Relaxed structures from a DFT study of these cases:
- W on Ga's site with added H near the interface of amorphous Al2O3 on β-Ga2O3(-201)
- W on Ga's site near the interface of amorphous Al2O3 on β-Ga2O3(-201)

They can include metastable forms and reference structures, such as a clean host or a free molecule. Learned potentials proposed many of the starting structures, and made any amorphous part.

A periodic cell (Al48Ga59HO162W, charge +3, net moment 1 μB), relaxed in r2SCAN:
271
Lattice="10.5862 0 0 0.3246 10.5813 0 0 0 25.3893" pbc="T T T"
Al 0.444 9.928 0.037
Ga 5.953 8.674 0.145
Ga 3.668 6.652 0.232
Ga 7.807 0.14 0.429
Ga 9.866 2.247 0.353
Ga 1.686 4.217 0.477
O 3.374 4.85 0.82
O 5.433 6.939 0.795
O 7.602 9.062 1.028
O 0.976 2.648 1.086
O 0.393 5.498 1.079
O 4.756 9.951 1.102
O 9.575 0.462 1.172
O 3.875 1.907 1.245
O 6.197 4.016 1.162
O 8.383 6.125 1.163
O 6.644 1.436 1.257
O 2.596 7.693 1.279
O 10.48 8.486 1.301
O 1.837 10.425 1.311
O 8.804 3.385 1.398
Ga 6.454 5.878 2.02
Ga 4.339 3.758 2.089
Ga 2.075 1.592 2.237
Ga 1.034 7.182 2.242
Ga 8.688 8.016 2.185
Ga 3.204 9.271 2.163
Ga 5.062 0.792 2.422
Ga 7.267 2.898 2.48
Ga 9.381 4.943 2.48
Ga 10.839 10.108 2.629
O 4.94 5.302 3.134
O 2.76 3.208 3.161
O 7.121 7.352 3.154
O 3.315 0.376 3.298
O 5.506 2.52 3.336
O 9.898 6.712 3.256
O 7.671 4.631 3.358
O 2.068 6.033 3.433
O 4.28 8.189 3.42
O 1.488 8.826 3.401
O 0.629 1.067 3.493
O 9.259 9.439 3.454
O 6.452 10.255 3.506
O 8.323 1.767 3.597
O 10.52 3.93 3.575
Ga 3.784 6.493 3.945
Ga 5.986 8.531 3.996
Ga 7.794 0.098 4.138
Ga 10.01 2.261 4.135
Ga 1.66 4.357 4.063
Ga 3.207 0.514 5.147
Ga 9.77 6.883 5.119
Ga 5.394 2.645 5.186
Ga 7.578 4.766 5.198
Ga 1.393 8.951 5.232
O 4.9 0.963 5.733
O 9.276 5.217 5.746
O 7.082 3.089 5.769
O 0.855 7.286 5.762
O 3.068 9.436 5.772
O 4.243 3.837 5.949
O 1.509 4.492 5.938
O 6.426 5.958 5.937
O 3.673 6.604 5.867
O 8.625 8.055 5.94
O 5.872 8.71 5.887
O 7.699 0.262 5.985
O 2.083 1.714 5.962
O 9.887 2.393 5.989
O 10.81 10.164 5.977
Ga 4.874 5.381 6.918
Ga 1.921 6.232 6.944
Ga 7.067 7.492 6.923
Ga 4.116 8.342 6.92
Ga 0.518 1.137 6.952
Ga 8.13 2.023 6.992
Ga 2.698 3.248 6.954
Ga 10.317 4.144 6.968
Ga 9.243 9.594 6.954
Ga 6.274 10.476 6.951
O 9.338 0.78 7.991
O 6.58 1.43 8.017
O 0.945 2.903 7.981
O 8.774 3.557 8.025
O 3.128 5.024 7.992
O 0.384 5.653 8.034
O 5.298 7.121 7.954
O 2.552 7.763 7.988
O 7.476 9.23 7.974
O 4.746 9.871 7.986
O 1.548 0.089 8.221
O 3.733 2.203 8.228
O 5.906 4.333 8.223
O 8.084 6.439 8.213
O 10.266 8.546 8.22
Ga 3.264 0.498 8.709
Ga 5.433 2.643 8.746
Ga 9.786 6.859 8.735
Ga 1.389 8.977 8.709
Ga 7.609 4.757 8.751
Ga 9.217 0.927 9.828
Ga 0.818 3.04 9.816
Ga 3.041 5.132 9.835
Ga 5.218 7.261 9.795
Ga 7.368 9.383 9.817
O 0.32 1.374 10.42
O 2.508 3.468 10.418
O 4.721 5.606 10.434
O 6.883 7.71 10.428
O 9.045 9.838 10.421
O 5.89 0.007 10.609
O 3.149 0.612 10.598
O 8.073 2.122 10.645
O 5.314 2.797 10.641
O 7.543 4.893 10.643
O 9.7 6.995 10.627
O 4.053 8.429 10.611
O 1.276 9.087 10.597
O 10.283 4.23 10.662
O 1.95 6.252 10.872
Ga 3.554 2.338 11.549
Ga 1.367 0.259 11.58
Ga 6.511 1.539 11.625
Ga 8.723 3.646 11.642
Ga 5.814 4.54 11.595
Ga 7.956 6.652 11.649
Ga 2.491 7.941 11.595
Ga 10.081 8.771 11.634
Ga 4.688 9.97 11.59
Ga 0.24 5.775 11.657
O 2.054 1.737 12.635
O 4.059 4.088 12.554
O 10.735 10.3 12.624
O 4.75 1.228 12.693
O 6.925 3.317 12.73
O 6.451 6.029 12.693
O 8.544 8.182 12.659
O 2.905 9.569 12.655
O 9.204 5.414 12.772
O 0.62 7.608 12.769
O 5.736 8.963 12.846
O 7.526 0.485 12.857
O 9.722 2.575 12.873
O 1.351 4.49 12.915
O 3.731 6.854 12.944
Ga 9.228 0.887 13.349
H 1.815 6.411 13.282
Ga 0.84 2.798 13.449
Ga 7.426 9.386 13.42
W 2.944 5.259 13.486
Ga 5.429 7.297 13.485
Al 2.82 9.736 14.428
Al 4.689 1.218 14.489
Al 6.917 3.381 14.53
Al 9.165 5.481 14.594
Al 0.56 7.656 14.596
O 4.475 10.173 14.946
O 6.306 1.768 15.01
O 1.328 0.271 15.136
O 8.569 3.867 15.089
O 0.228 5.954 15.141
O 9.105 0.98 15.199
O 5.687 4.522 15.237
O 2.181 8.232 15.152
O 3.554 2.345 15.336
O 0.784 2.953 15.273
O 3.04 5.129 15.252
O 8.046 6.665 15.326
O 5.383 7.367 15.324
O 7.29 9.497 15.268
O 10.002 8.754 15.42
Al 1.892 1.723 16.032
Al 6.478 6.077 15.977
Al 7.333 0.677 16.104
Al 4.188 3.824 16.176
Al 5.593 9.056 16.177
Al 10.521 10.356 16.184
Al 9.637 2.721 16.25
Al 8.484 8.281 16.451
Al 1.241 5.166 16.587
Al 2.354 8.315 16.968
O 5.697 0.119 17.112
O 0.125 1.377 17.136
O 7.974 2.247 17.089
O 3.968 9.05 17.246
O 10.45 4.162 17.263
O 8.744 10.191 17.253
O 2.687 4.197 17.359
O 6.948 5.223 17.429
O 1.509 6.787 17.371
O 6.763 8.057 17.352
O 1.068 9.472 17.454
O 2.642 1.048 17.555
O 5.108 3.475 17.734
O 9.324 7.176 17.725
Al 4.12 0.126 17.935
Al 7.001 3.388 18.153
Al 1.113 0.442 18.282
Al 8.218 5.934 18.411
Al 3.786 4.117 18.747
Al 0.325 7.431 18.732
Al 7.71 0.461 18.773
Al 10.187 4.093 19.008
O 8.444 4.237 19.049
Al 6.601 8.239 19.137
O 6.651 1.873 19.218
O 10.685 5.753 19.589
O 2.047 7.914 19.639
O 4.355 0.44 19.677
O 4.127 5.572 19.653
O 4.89 8.342 19.706
O 7.544 9.6 19.726
O 7.475 6.797 19.753
O 9.128 0.748 19.873
O 0.462 2.871 19.909
O 10.242 8.626 19.932
O 1.059 0.184 19.955
O 3.444 2.931 19.998
Al 3.566 7.184 20.131
Al 5.191 2.062 20.3
Al 4.405 9.709 20.818
Al 1.935 3.09 20.875
O 5.78 3.715 20.944
Al 1.189 9.083 20.914
Al 10.571 1.298 20.998
Al 8.988 9.523 20.972
Al 4.994 5.295 21.345
Al 0.303 5.823 21.349
Al 7.952 6.466 21.437
O 1.644 4.673 21.705
O 9.22 5.224 21.849
O 4.056 6.862 21.802
O 2.885 9.442 21.764
O 10.556 10.239 21.921
O 5.365 1.468 21.984
O 1.558 1.815 21.984
O 0.863 7.359 22.005
O 8.614 8.003 21.98
O 6.367 6.222 22.09
O 5.54 9.302 22.088
O 9.459 2.194 22.212
O 8.114 10.574 22.28
Al 6.133 0.066 22.763
Al 5.581 3.127 22.779
O 4.259 4.389 22.752
Al 8.863 3.725 22.913
Al 5.455 7.631 22.852
Al 9.217 0.638 23.25
Al 2.636 4.758 23.211
O 7.169 3.694 23.486
Al 3.085 9.408 23.575
Al 1.731 1.712 23.725
Al 0.963 7.37 23.758
Al 8.6 8.235 23.753
O 6.886 7.935 24.012
O 3.047 0.524 24.112
O 2.048 3.4 24.171
O 2.182 6.143 24.217
O 4.244 8.155 24.191
O 9.857 7.003 24.253
O 1.5 8.96 24.255
O 0.21 1.02 24.35
O 5.254 2.408 24.414
O 9.747 4.114 24.404
O 9.382 9.709 24.393
O 6.196 10.488 24.51
O 8.243 1.655 24.66
Al 4.482 0.959 25.162
Al 6.801 2.871 25.159
Al 9.576 5.616 25.312

A periodic cell (Al48Ga59HO162W, charge +3, net moment 1 μB), relaxed in r2SCAN:
271
Lattice="10.5862 0 0 0.3246 10.5813 0 0 0 25.3893" pbc="T T T"
Al 0.438 9.939 0.036
Ga 5.947 8.684 0.143
Ga 3.664 6.661 0.229
Ga 7.803 0.15 0.429
Ga 9.863 2.257 0.352
Ga 1.683 4.227 0.474
O 3.371 4.859 0.816
O 5.428 6.949 0.794
O 7.597 9.071 1.025
O 0.974 2.657 1.085
O 0.388 5.507 1.077
O 4.75 9.959 1.1
O 9.572 0.472 1.171
O 3.871 1.916 1.243
O 6.196 4.024 1.155
O 8.378 6.136 1.163
O 6.639 1.445 1.252
O 2.592 7.702 1.277
O 10.476 8.496 1.3
O 1.833 10.434 1.31
O 8.808 3.395 1.401
Ga 6.453 5.888 2.016
Ga 4.338 3.767 2.086
Ga 2.072 1.602 2.236
Ga 1.031 7.191 2.24
Ga 8.686 8.026 2.184
Ga 3.201 9.28 2.162
Ga 5.06 0.801 2.419
Ga 7.268 2.907 2.474
Ga 9.381 4.95 2.48
Ga 10.837 10.118 2.628
O 4.939 5.31 3.128
O 2.759 3.216 3.159
O 7.12 7.362 3.152
O 3.314 0.385 3.298
O 5.507 2.529 3.331
O 9.898 6.721 3.255
O 7.671 4.639 3.356
O 2.068 6.041 3.432
O 4.279 8.198 3.418
O 1.487 8.835 3.399
O 0.628 1.076 3.493
O 9.257 9.449 3.453
O 6.452 10.266 3.502
O 8.324 1.776 3.594
O 10.52 3.939 3.576
Ga 3.785 6.501 3.941
Ga 5.986 8.542 3.993
Ga 7.793 0.109 4.137
Ga 10.009 2.27 4.138
Ga 1.66 4.365 4.063
Ga 3.214 0.52 5.147
Ga 9.774 6.888 5.118
Ga 5.401 2.651 5.182
Ga 7.586 4.77 5.197
Ga 1.397 8.958 5.231
O 4.906 0.971 5.73
O 9.282 5.223 5.747
O 7.091 3.092 5.763
O 0.86 7.292 5.76
O 3.072 9.441 5.771
O 4.248 3.841 5.942
O 1.512 4.494 5.938
O 6.433 5.965 5.932
O 3.678 6.609 5.863
O 8.632 8.061 5.942
O 5.878 8.721 5.883
O 7.706 0.271 5.985
O 2.091 1.716 5.97
O 9.896 2.4 5.993
O 10.819 10.172 5.98
Ga 4.884 5.385 6.911
Ga 1.928 6.236 6.937
Ga 7.071 7.5 6.919
Ga 4.123 8.35 6.918
Ga 0.525 1.143 6.959
Ga 8.135 2.034 6.996
Ga 2.708 3.251 6.954
Ga 10.324 4.149 6.973
Ga 9.248 9.603 6.95
Ga 6.279 10.486 6.952
O 5.31 7.133 7.944
O 9.349 0.788 7.994
O 6.585 1.437 8.016
O 0.956 2.909 7.994
O 8.778 3.568 8.022
O 3.137 5.022 7.979
O 0.391 5.663 8.031
O 2.558 7.763 7.986
O 7.485 9.239 7.975
O 4.749 9.886 7.979
O 1.554 0.092 8.234
O 3.737 2.212 8.241
O 5.919 4.327 8.207
O 8.086 6.447 8.215
O 10.273 8.557 8.218
Ga 3.27 0.504 8.722
Ga 9.789 6.87 8.718
Ga 1.397 8.977 8.707
Ga 5.44 2.646 8.758
Ga 7.612 4.764 8.755
Ga 9.239 0.925 9.832
Ga 0.84 3.041 9.831
Ga 3.081 5.125 9.818
Ga 5.234 7.284 9.787
Ga 7.391 9.394 9.818
O 0.341 1.371 10.438
O 4.767 5.607 10.375
O 6.903 7.723 10.432
O 9.07 9.837 10.43
O 2.526 3.482 10.455
O 5.904 0.021 10.597
O 3.154 0.633 10.614
O 8.084 2.12 10.631
O 10.271 4.228 10.639
O 7.551 4.904 10.647
O 9.719 7.019 10.622
O 4.056 8.478 10.55
O 1.277 9.062 10.604
O 5.322 2.801 10.657
O 1.979 6.201 10.884
Ga 1.396 0.281 11.61
Ga 6.535 1.538 11.627
Ga 3.588 2.351 11.577
Ga 8.724 3.639 11.64
Ga 5.834 4.571 11.608
Ga 0.214 5.789 11.617
Ga 2.517 7.938 11.566
Ga 10.126 8.755 11.627
Ga 4.707 9.978 11.58
Ga 7.949 6.66 11.671
O 4.171 4.186 12.566
O 10.771 10.26 12.641
O 4.762 1.209 12.707
O 2.062 1.809 12.654
O 6.964 3.3 12.719
O 6.441 6.059 12.706
O 3.709 6.853 12.711
O 8.617 8.166 12.675
O 2.916 9.587 12.651
O 7.552 0.45 12.837
O 9.175 5.414 12.766
O 0.782 7.456 12.819
O 5.764 8.941 12.808
O 9.737 2.552 12.86
O 1.188 4.623 12.903
Ga 9.251 0.86 13.345
W 2.848 5.267 13.329
Ga 7.448 9.35 13.411
Ga 0.833 2.857 13.469
Ga 5.336 7.299 13.456
Al 2.816 9.709 14.428
Al 4.728 1.107 14.504
Al 6.941 3.33 14.515
H 2.761 6.408 14.548
Al 9.157 5.457 14.589
Al 0.584 7.616 14.624
O 3.027 4.353 14.815
O 4.498 10.054 14.913
O 6.337 1.713 14.982
O 1.314 0.227 15.138
O 8.586 3.834 15.089
O 9.097 0.939 15.191
O 5.71 4.45 15.227
O 0.227 5.914 15.17
O 2.162 8.255 15.205
O 0.764 2.891 15.288
O 8.031 6.629 15.326
O 5.346 7.312 15.305
O 7.287 9.451 15.259
O 9.996 8.71 15.419
O 3.617 2.101 15.467
Al 6.452 6.014 15.931
Al 1.888 1.654 16.03
Al 7.331 0.636 16.099
Al 4.203 3.702 16.1
Al 5.568 9.012 16.178
Al 10.5 10.317 16.188
Al 9.634 2.678 16.256
Al 8.457 8.249 16.436
Al 1.172 5.175 16.637
Al 2.332 8.322 17.016
O 5.673 0.102 17.086
O 0.085 1.34 17.141
O 7.964 2.218 17.089
O 2.764 4.359 17.226
O 10.451 4.121 17.293
O 3.949 9.048 17.261
O 8.73 10.165 17.25
O 6.905 5.212 17.421
O 1.463 6.796 17.382
O 6.739 8.05 17.351
O 1.022 9.453 17.483
O 2.588 1.025 17.596
O 5.092 3.428 17.708
O 9.291 7.158 17.727
Al 4.1 0.135 17.925
Al 6.977 3.371 18.134
Al 1.063 0.427 18.301
Al 8.162 5.934 18.405
Al 3.795 4.169 18.681
Al 0.284 7.442 18.735
Al 7.71 0.468 18.766
Al 10.146 4.095 19.032
O 8.408 4.241 19.04
Al 6.585 8.254 19.134
O 6.642 1.869 19.215
O 4.136 5.6 19.626
O 10.667 5.755 19.59
O 2.037 7.926 19.63
O 4.336 0.46 19.669
O 4.879 8.365 19.708
O 7.535 9.611 19.722
O 7.447 6.805 19.754
O 9.125 0.758 19.87
O 0.436 2.876 19.917
O 3.413 2.981 19.933
O 10.222 8.625 19.942
O 1.032 0.183 19.975
Al 3.56 7.202 20.122
Al 5.169 2.079 20.278
Al 4.39 9.731 20.817
Al 1.927 3.11 20.855
O 5.759 3.723 20.929
Al 1.171 9.081 20.922
Al 10.559 1.311 21.009
Al 8.972 9.532 20.975
Al 4.979 5.304 21.331
Al 0.289 5.835 21.349
Al 7.934 6.477 21.437
O 1.631 4.686 21.699
O 9.205 5.234 21.846
O 4.041 6.868 21.793
O 2.872 9.451 21.762
O 10.537 10.247 21.93
O 5.34 1.479 21.968
O 1.563 1.833 21.974
O 0.853 7.37 22.006
O 8.596 8.013 21.982
O 6.351 6.227 22.09
O 5.522 9.314 22.088
O 9.451 2.205 22.217
O 7.773 0.008 22.279
O 4.243 4.394 22.737
Al 6.115 0.082 22.757
Al 5.565 3.134 22.766
Al 5.441 7.64 22.848
Al 8.851 3.735 22.912
Al 2.623 4.767 23.203
Al 9.203 0.647 23.251
O 7.155 3.698 23.475
Al 3.076 9.416 23.573
Al 1.725 1.723 23.717
Al 0.954 7.379 23.759
Al 8.588 8.244 23.754
O 6.873 7.943 24.01
O 3.037 0.532 24.108
O 2.038 3.411 24.168
O 2.171 6.15 24.215
O 4.231 8.159 24.187
O 0.204 1.03 24.347
O 9.847 7.013 24.252
O 1.49 8.969 24.254
O 5.242 2.415 24.405
O 9.734 4.126 24.402
O 9.37 9.719 24.394
O 6.184 10.498 24.504
O 8.235 1.667 24.66
Al 6.789 2.878 25.149
Al 4.471 0.967 25.158
Al 9.569 5.626 25.312

A periodic cell (Al48Ga59HO162W, charge +3, net moment 1 μB), relaxed in r2SCAN:
271
Lattice="10.5862 0 0 0.3246 10.5813 0 0 0 25.3893" pbc="T T T"
Al 0.446 9.922 0.021
Ga 5.966 8.668 0.126
Ga 3.676 6.646 0.204
Ga 9.875 2.241 0.34
Ga 7.82 0.128 0.413
Ga 1.685 4.221 0.441
O 3.371 4.848 0.824
O 5.441 6.934 0.791
O 0.978 2.663 1.097
O 0.388 5.502 1.071
O 7.592 9.068 1.05
O 4.761 9.94 1.103
O 9.581 0.456 1.181
O 3.879 1.899 1.238
O 6.208 4.005 1.155
O 8.383 6.123 1.157
O 6.652 1.417 1.266
O 2.614 7.676 1.282
O 10.484 8.479 1.302
O 1.845 10.42 1.31
O 8.824 3.369 1.415
Ga 6.463 5.871 2.002
Ga 4.345 3.749 2.069
Ga 3.214 9.265 2.144
Ga 2.083 1.589 2.22
Ga 1.037 7.171 2.217
Ga 8.693 8.009 2.171
Ga 5.079 0.776 2.399
Ga 7.279 2.883 2.463
Ga 9.393 4.931 2.455
Ga 10.847 10.103 2.616
O 4.95 5.292 3.128
O 2.777 3.193 3.171
O 9.902 6.702 3.249
O 7.132 7.339 3.162
O 3.327 0.372 3.293
O 5.52 2.507 3.325
O 7.681 4.621 3.352
O 2.065 6.035 3.435
O 4.284 8.194 3.427
O 1.497 8.821 3.394
O 0.642 1.058 3.499
O 9.275 9.425 3.464
O 6.451 10.255 3.53
O 8.323 1.768 3.62
O 10.517 3.933 3.588
Ga 3.788 6.491 3.907
Ga 1.665 4.35 4.037
Ga 5.996 8.523 3.985
Ga 7.807 0.088 4.127
Ga 10.02 2.255 4.125
Ga 3.218 0.501 5.13
Ga 9.771 6.881 5.099
Ga 5.418 2.624 5.162
Ga 7.6 4.758 5.181
Ga 1.398 8.956 5.215
O 4.898 0.963 5.755
O 7.088 3.095 5.79
O 9.282 5.223 5.764
O 3.684 6.604 5.848
O 0.849 7.297 5.762
O 3.067 9.436 5.79
O 4.267 3.815 5.926
O 1.515 4.484 5.924
O 6.455 5.952 5.945
O 8.635 8.047 5.949
O 5.876 8.699 5.894
O 7.711 0.256 5.984
O 2.093 1.689 5.977
O 9.905 2.394 5.994
O 10.823 10.159 5.989
Ga 2.713 3.229 6.908
Ga 4.896 5.372 6.861
Ga 1.922 6.237 6.901
Ga 7.08 7.49 6.928
Ga 4.125 8.332 6.914
Ga 9.255 9.586 6.948
Ga 6.284 10.461 6.938
Ga 0.523 1.13 6.961
Ga 8.149 2.017 6.979
Ga 10.332 4.141 6.963
O 3.155 5.007 7.899
O 9.352 0.784 7.992
O 6.604 1.412 8.019
O 0.965 2.919 8.003
O 8.79 3.555 8.044
O 0.408 5.65 8.044
O 5.292 7.109 7.971
O 2.562 7.74 8.001
O 7.483 9.225 7.97
O 4.754 9.862 8.004
O 1.548 0.084 8.243
O 3.734 2.219 8.249
O 5.894 4.339 8.242
O 8.093 6.444 8.232
O 10.274 8.546 8.235
Ga 3.267 0.5 8.699
Ga 5.458 2.623 8.727
Ga 7.612 4.759 8.74
Ga 9.801 6.854 8.735
Ga 1.401 8.965 8.714
Ga 3.176 5.038 9.681
Ga 9.223 0.954 9.822
Ga 0.829 3.087 9.837
Ga 5.193 7.283 9.807
Ga 7.363 9.406 9.804
O 0.323 1.411 10.424
O 6.867 7.735 10.423
O 9.039 9.865 10.408
O 2.537 3.515 10.456
O 4.713 5.606 10.473
O 5.886 0.023 10.603
O 3.135 0.613 10.6
O 5.33 2.796 10.629
O 7.563 4.917 10.646
O 9.707 7.022 10.643
O 1.266 9.065 10.615
O 8.083 2.145 10.656
O 4.035 8.409 10.696
O 10.337 4.267 10.774
O 1.997 6.217 10.768
Ga 3.581 2.305 11.532
H 2.269 5.649 11.511
Ga 1.356 0.317 11.612
Ga 6.53 1.532 11.637
Ga 5.867 4.524 11.574
Ga 10.078 8.799 11.609
Ga 4.691 9.995 11.611
Ga 8.719 3.657 11.674
Ga 7.9 6.695 11.666
Ga 2.455 7.998 11.707
Ga 10.72 5.85 11.788
O 2.034 1.855 12.609
O 10.728 10.305 12.617
O 4.747 1.196 12.686
O 6.946 3.345 12.736
O 4.234 3.901 12.672
O 6.354 6.076 12.665
O 8.565 8.204 12.654
O 2.876 9.63 12.691
O 9.132 5.454 12.813
O 0.738 7.505 12.782
O 5.736 8.971 12.835
O 7.553 0.493 12.857
O 9.762 2.624 12.884
O 1.538 4.752 12.948
O 3.524 6.797 12.988
Ga 9.256 0.93 13.374
Ga 0.874 2.998 13.422
Ga 5.286 7.333 13.448
Ga 7.428 9.397 13.44
W 3.262 5.056 13.675
Al 4.635 1.27 14.496
Al 6.821 3.463 14.547
Al 2.759 9.785 14.474
Al 9.081 5.54 14.648
Al 0.547 7.663 14.637
O 4.418 10.225 14.93
O 6.241 1.837 15.009
O 1.265 0.342 15.103
O 8.478 3.925 15.089
O 10.746 5.978 15.126
O 9.073 1.034 15.2
O 0.761 3.054 15.246
O 5.488 4.625 15.171
O 2.144 8.27 15.179
O 3.482 2.433 15.295
O 7.964 6.75 15.306
O 5.269 7.441 15.279
O 7.234 9.535 15.264
O 2.872 5.197 15.424
O 9.964 8.79 15.388
Al 1.8 1.774 16.047
Al 7.256 0.722 16.139
Al 6.404 6.269 16.061
Al 9.567 2.763 16.239
Al 5.506 9.121 16.15
Al 10.465 10.395 16.195
Al 4.087 3.854 16.265
Al 8.451 8.338 16.452
Al 1.213 5.165 16.575
Al 2.297 8.343 17.029
O 5.61 0.15 17.059
O 0.1 1.441 17.111
O 7.926 2.283 17.061
O 10.38 4.192 17.24
O 3.916 9.085 17.241
O 8.691 10.211 17.229
O 1.431 6.804 17.348
O 6.67 8.008 17.299
O 6.919 5.223 17.37
O 1.02 9.537 17.426
O 2.594 1.083 17.536
O 2.605 4.146 17.456
O 5.064 3.511 17.742
O 9.266 7.187 17.704
Al 4.062 0.158 17.944
Al 6.955 3.381 18.16
Al 1.052 0.486 18.31
Al 8.186 5.917 18.383
Al 0.279 7.397 18.738
Al 3.748 4.104 18.805
Al 7.76 0.498 18.86
Al 10.15 4.07 18.993
O 8.402 4.231 19.029
Al 6.572 8.23 19.121
O 6.598 1.874 19.176
O 10.656 5.723 19.571
O 2.068 7.906 19.575
O 4.34 0.435 19.677
O 4.12 5.568 19.667
O 7.435 6.775 19.72
O 4.874 8.333 19.699
O 7.514 9.584 19.686
O 9.13 0.662 19.883
O 0.442 2.836 19.861
O 10.268 8.577 19.923
O 1.154 0.16 19.961
O 3.436 2.903 20.032
Al 3.558 7.179 20.141
Al 5.187 2.044 20.301
Al 4.389 9.703 20.81
Al 10.501 1.242 20.929
Al 1.897 3.038 20.862
O 5.774 3.709 20.94
Al 1.203 9.095 20.862
Al 9.028 9.572 20.889
Al 0.294 5.802 21.333
Al 4.999 5.29 21.35
Al 7.954 6.469 21.406
O 1.629 4.637 21.681
O 9.212 5.211 21.834
O 4.06 6.851 21.809
O 2.89 9.396 21.763
O 8.622 8.004 21.923
O 10.576 10.211 21.924
O 5.38 1.458 21.984
O 1.532 1.784 21.974
O 0.896 7.314 21.986
O 6.377 6.22 22.081
O 5.527 9.297 22.083
O 9.467 2.184 22.231
O 8.123 10.528 22.306
Al 6.143 0.048 22.754
Al 5.583 3.12 22.768
O 4.265 4.387 22.76
Al 5.465 7.627 22.839
Al 8.869 3.708 22.903
Al 9.231 0.63 23.225
Al 2.628 4.738 23.181
O 7.17 3.686 23.48
Al 3.087 9.388 23.562
Al 1.722 1.694 23.697
Al 0.969 7.356 23.729
Al 8.611 8.265 23.678
O 6.903 7.944 23.995
O 3.043 0.507 24.102
O 2.049 3.382 24.157
O 2.175 6.114 24.216
O 9.856 7.018 24.227
O 4.251 8.137 24.193
O 1.508 8.937 24.259
O 0.216 1.008 24.365
O 5.253 2.403 24.411
O 9.74 4.121 24.407
O 9.388 9.709 24.404
O 6.192 10.481 24.508
O 8.245 1.657 24.673
Al 4.476 0.954 25.14
Al 6.806 2.864 25.136
Al 9.573 5.638 25.286
